formula	space group	theory	result
triclinic C₁₃H₉NO₅	No. 2	r2SCAN+rVV10	conduction-band effective mass at 8° to the b direction 4.5 m0; electron effective mass at 10° from the normal to the bc plane 8.8 m0
triclinic C₁₀H₁₀F₂O₄S₂	No. 2	r2SCAN+rVV10	conduction-band effective mass at 20° from the a axis 2.7 m0; electron effective mass at 20° from the normal to the ac plane 3.9 m0
8H polytype of cadmium iodide	No. 156	r2SCAN+rVV10	me* (∥ ab) 0.47 m0; effective mass of electrons along the crystallographic c axis 3.4 m0
triclinic CaSi₂O₅	-	r²SCAN	electron effective mass at 34° from the normal to the bc plane 0.43 m0; conduction-band effective mass at 27° to the b direction 0.50 m0; effective mass of electrons at an angle of 27° to the normal of the ab plane 0.51 m0
NpH2Br8	C2/m	r2SCAN+rVV10	electron effective mass along a 2.6 m0; electron effective mass along the b axis 7.1 m0
rhombohedral K₂Ge(OH)₆	No. 148	r²SCAN	me* (∥ ab) 0.45 m0; effective mass of electrons along the crystallographic c axis 0.44 m0
monoclinic NdTa₃O₉	No. 11	r²SCAN	electron effective mass along the b axis 0.60 m0; effective mass mn* for electrons 10° away from [101̄] 0.98 m0; electron effective mass at 23° from the normal to the bc plane 2.4 m0
monoclinic Ca₄SmO(BO₃)₃ (SmCOB)	No. 8	r²SCAN	electron effective mass in a direction tilted 4 degrees from the c axis 0.47 m0; electron effective mass along the b axis 0.76 m0; electron effective mass at 4° from the normal to the bc plane 1.6 m0